Formula & Theory & Ti–O bond length in the adsorbate [Å] & C–O bond length in the adsorbate [Å] \\
\hline
Ti(CH$_3$C(CH$_3$)O)(ads) on Ti$_5$Si$_3$(0001) (Si/Ti-terminated) & rev-vdW-DF2 & 2.08 & 1.44 \\